Calculations on PdNiF6 (R-3) (+1.5% [0001]/[11-20] shear strain) with HSE06 yield a highest spin magnetic moment among all atomic sites of 1.793 μB, an energy difference ΔE with respect to the unstrained lattice of 0.440 meV atom⁻¹ and a tangential stress of 0.772 GPa.

With HSE06, we obtain for CaMnSe2O8 (C2/m) a highest spin magnetic moment among all atomic sites of 4.416 μB.

With WC, we obtain for Li3CeBi2 (P-3m1) (biaxially strained by -1.5% in the (10-10) plane) a highest spin magnetic moment among all atomic sites of 0.933 μB.

Calculations on potassium hexafluoroosmate(V) (R-3) with vdW-DF-cx yield a highest spin magnetic moment among all atomic sites of 1.966 μB.

With AM05, we obtain for NaRuF6 (R-3) a highest spin magnetic moment among all atomic sites of 1.960 μB.

With r2SCAN, we obtain for LiCeS2 (R-3m) a highest spin magnetic moment among all atomic sites of 0.988 μB.

With HSE06, we obtain for Na3MnH6 (R-3) (-1.2% biaxial strain in the (11-20) plane) a highest spin magnetic moment among all atomic sites of 1.727 μB, an energy difference ΔE with respect to the unstrained lattice of 0.410 meV atom⁻¹ and an avg. in-plane stress (+ = tension) of -0.831 GPa.

Calculations on KRbCrH5 (Pmmm) with r2SCAN+SOC (remark: not the ground state) yield a highest spin magnetic moment among all atomic sites of 2.991 μB and a maximum absolute local orbital moment of 0.013 μB.

With PBEsol+U+SOC, we obtain for dicesium hexachloroplutonate (P-3m1) a highest spin magnetic moment among all atomic sites of 3.962 μB and a maximum absolute local orbital moment of 2.795 μB.

With PBEsol+SOC, we obtain for Li4IrO4 (C2/m) (remark: not the ground state) a highest spin magnetic moment among all atomic sites of 1.449 μB and a maximum absolute local orbital moment of 0.175 μB.

With LDA+SOC, we obtain for Mg4VO5 (I4/m) (remark: not the ground state) a highest spin magnetic moment among all atomic sites of 2.521 μB and a maximum absolute local orbital moment of 0.042 μB.

With HSE06, we obtain for manganese selenide (R-3m) a highest spin magnetic moment among all atomic sites of 4.575 μB.